According to rev-vdW-DF2, Ta₂PtS₆ in #12 has a near-Fermi-level density of states (DOS, window half-width ≈ 0.4 eV) of 0.149 states/eV per atom.

According to DFT-PBEsol, a (010) film of Au5Cu (about 8 Å thick ({11-20} on the underlying hexagonal axes), with Li for the outermost Au) has a work function φ of 2.96 eV.

At the MACE-MPA-0 (machine-learned potential) level, Ag₂RbKO₄ in #38 shows a volume of 21.2 Å3/atom.

According to DFT (r2SCAN), a neutral Ga-site vacancy in GaCo₂Ge in #225 (32-atom supercell) has a near-Fermi-level density of states (DOS, window half-width ≈ 0.4 eV) of 0.425 states/eV per atom, a spin polarization around the Fermi energy of 17.41 %, a net magnetic moment of the simulation cell (spin only) of 10.18 μ_B and a largest local magnetic moment (spin contribution) of 0.757 μ_B.

At the DFT-PBEsol level, a (100)-oriented surface of VO₂ in #2 (thickness t = 13.8 Å) shows a net spin moment of 0.33 μ_B/atom.

At the MACE-MPA-0 (machine-learned potential) level, MoW₂Ta in #44 shows a modulus of rigidity (Hill average) of 127.0 GPa, an isotropic Young's modulus in the Voigt–Reuss–Hill (VRH) scheme of 337.5 GPa, a Poisson's ratio (Voigt–Reuss–Hill average) of 0.329, a polycrystalline longitudinal elastic wave velocity v_l of 5.525 km s⁻¹, a transverse wave speed c_T in a polycrystalline solid of 2.790 km s⁻¹ and a Debye temperature derived from elastic moduli of 366.5 K.

According to HSE12s, Au₁₂Ge in #204 (remark: doubtful) has a near-Fermi-level density of states (DOS, window half-width ≈ 0.4 eV) of 0.304 states/eV per atom.

According to DFT (LDA), NiYGe in #62 has a near-Fermi-level density of states (DOS, window half-width ≈ 0.4 eV) of 0.594 states/eV per atom.

At the PBEsol+D3 level, a 2D sheet of AlInS₂Se in #36 (N = 2 layers) shows an IP of 6.56 eV.

According to DFT (r2SCAN), neutral O in an interstitial position in Al₈As₇Sb in #8 (48-atom supercell) has a maximum host-atom displacement of 0.817 angstrom.

According to DFT (r2SCAN), a (101̄1)-oriented surface of Mo₃N₂ in #167 (thickness t = 6.2 Å) has a work function φ of 4.05 eV.

At the DFT-PBEsol level, a neutral O vacancy in Ra2LaOsO6 in Fm-3m (30-atom cell, from the pure elements) (remark: not the ground state; doubtful: the cell isn't fully relaxed) shows a ΔE_f of 4.81 eV.